Compound  Case  Functional  Remark  Thermodynamic energy threshold E<sub>thr</sub> at 0 K [eV]
gas-phase DEA reaction RhCl2(OH) + e⁻ → RhCl(OH) + Cl⁻  -  ωB97M-V//ωB97X-D3(BJ)  not checked against measurements; a ground state's spin is unsure  -1.34
dissociative ionization of gaseous CF<sub>3</sub>CF<sub>2</sub>CH<sub>3</sub> by electron impact to give CH<sub>3</sub>CF<sub>2</sub> + CF<sub>3</sub>⁺ + 2 e⁻  parent molecule: 1,1,1,2,2-pentafluoropropane  ωB97M-V//ωB97X-D3(BJ)  -  13.08
the gas-phase ion-pair formation e⁻ + In(SH)3 → In(SH)2⁺ + SH⁻ + e⁻  -  CCSD(T)//ωB97X-D3(BJ)  not checked against measurements  8.00
formation of the CuF⁺/F⁻ ion pair in electron collisions with free CuF<sub>2</sub> molecules  -  B2GP-PLYP-D3(BJ)//ωB97X-D3(BJ)  not checked against measurements  10.90
gas-phase DEA pathway from Si(CF<sub>3</sub>)Cl to the fragment anion CF<sub>3</sub>⁻ and its neutral counterpart SiCl  -  CCSD(T)//ωB97X-D3(BJ)  not checked against measurements  1.18
the gas-phase dissociative ionization e⁻ + IrO2(OH)2 → IrO(OH)2⁺ + O + 2 e⁻  -  CCSD(T)//ωB97X-D3(BJ)  not checked against measurements; some of this molecule's thresholds have a large triples correction  12.40
formation of the CF<sub>3</sub>CFI⁺/F⁻ ion pair in electron collisions with free C<sub>2</sub>F<sub>5</sub>I molecules  parent molecule: pentafluoroiodoethane  B2GP-PLYP-D3(BJ)//ωB97X-D3(BJ)  not checked against measurements  9.97
the gas-phase dissociative ionization e⁻ + WO(OMe) → W(OMe) + O⁺ + 2 e⁻  -  B2GP-PLYP-D3(BJ)//ωB97X-D3(BJ)  not checked against measurements; a ground state's spin is unsure  21.49
the gas-phase dissociative ionization e⁻ + PPhCl2 → PCl2 + Ph⁺ + 2 e⁻  -  B2GP-PLYP-D3(BJ)//ωB97X-D3(BJ)  not checked against measurements  11.62
gas-phase dissociative electron attachment e⁻ + SiF2(OEt) → SiF(OEt)⁻ + F  -  ωB97M-V//ωB97X-D3(BJ)  not checked against measurements  4.41
reaction P(OH)<sub>3</sub>(g) + e⁻ → P(OH)<sub>2</sub>⁺(g) + OH(g) + 2e⁻  -  PBE0-D3(BJ)//ωB97X-D3(BJ)  not checked against measurements  11.58
gas-phase dissociative electron attachment e⁻ + Ir(MeCp)(CO)2 → Ir(MeCp)(CO)⁻ + CO  -  PBE0-D3(BJ)//ωB97X-D3(BJ)  not checked against measurements  1.57